r2SCAN predicts that Co3Pt (C2/m) has a bulk resistivity times mean free path along the axis where the product is largest of 9.44 ×10⁻¹⁶ Ω m² and a transport spin polarisation of 38 %.